r2SCAN meta-GGA predicts that ThPdSn in Pnma has a crystal density of 10.67 g/cm^3, a cohesive energy of 5.29 eV per atom and an electronic DOS g(EF) of 0.439 per eV per atom.
r2SCAN meta-GGA gives KBi₃O₅ in Pc a crystal density of 7.38 g/cm^3, an energy above the lowest-energy combination of other phases of 74 meV per atom and a cohesive energy of 3.75 eV per atom.
r2SCAN meta-GGA predicts that Nd₂Ni₂In in Immm has a crystal density of 8.08 g/cm^3, an energy above the lowest-energy combination of other phases of 41 meV per atom and an electronic DOS g(EF) of 0.72 per eV per atom.
r2SCAN meta-GGA predicts that Bi2TiO5 in Cm (no spin) has a crystal density of 7.38 g/cm^3 and a cohesive energy of 4.92 eV per atom.
r2SCAN+rVV10 gives Ti₂O₃S in P4/nmm a crystal density of 4.27 g/cm^3, an energy above the lowest-energy combination of other phases of 238 meV per atom and a cohesive energy of 6.25 eV per atom.
r2SCAN meta-GGA gives CaRhGe₃ in Pm-3n a crystal density of 6.54 g/cm^3, a cohesive energy of 4.40 eV per atom and an electronic DOS g(EF) of 0.285 per eV per atom.
r2SCAN+D4 gives ZrNbTe4 in Cmcm a crystal density of 6.49 g/cm^3, an energy above the lowest-energy combination of other phases of 60 meV per atom and an electronic DOS g(EF) of 0.36 per eV per atom.
r2SCAN meta-GGA gives LiCuGa₂O₄ in P-3m1 a crystal density of 5.79 g/cm^3, an energy above the lowest-energy combination of other phases of 26 meV per atom and a cohesive energy of 4.66 eV per atom.
r2SCAN meta-GGA gives FeIr₈ in I4/mmm a crystal density of 20.98 g/cm^3, an energy above the lowest-energy combination of other phases of 38 meV per atom, a cohesive energy of 6.88 eV per atom and an electronic DOS g(EF) of 0.87 per eV per atom.
r2SCAN meta-GGA predicts that Zr4CuAl7 in P-3m1 has a crystal density of 4.95 g/cm^3, an energy above the lowest-energy combination of other phases of -1 meV per atom, a cohesive energy of 4.91 eV per atom and an electronic DOS g(EF) of 0.48 per eV per atom.
r2SCAN meta-GGA predicts that Rh₃In₆Te in Fmm2 has a crystal density of 8.94 g/cm^3, an energy above the lowest-energy combination of other phases of 29 meV per atom, a cohesive energy of 3.74 eV per atom and an electronic DOS g(EF) of 0.28 per eV per atom.
r2SCAN+rVV10 gives TiCu₂As₂ in P-3m1 a crystal density of 6.86 g/cm^3, an energy above the lowest-energy combination of other phases of 18 meV per atom, a cohesive energy of 4.28 eV per atom and an electronic DOS g(EF) of 0.21 per eV per atom.
r2SCAN meta-GGA predicts that ZrCu₄Ag in F-43m has a crystal density of 9.03 g/cm^3, an energy above the lowest-energy combination of other phases of -23 meV per atom, a cohesive energy of 4.18 eV per atom and an electronic DOS g(EF) of 0.61 per eV per atom.
r2SCAN+rVV10 predicts that Pb₂La₂O₇ in Fd-3m has a crystal density of 8.08 g/cm^3, an energy above the lowest-energy combination of other phases of -118 meV per atom and a cohesive energy of 5.53 eV per atom.
DFT (PBEsol) gives BaLaPd4GeSi3 in P21/m a crystal density of 7.42 g/cm^3 and an electronic DOS g(EF) of 0.42 per eV per atom.
HSEsol predicts that Mg₈Hg₂₃BPS₃₁ in Cm has a crystal density of 6.38 g/cm^3 and an energy above the lowest-energy combination of other phases of 51 meV per atom.